First-principles data

PBE predicts that TiSnMg₂O₆ in P4/mmm has a cell volume per atom of 12.2 Å³ per atom.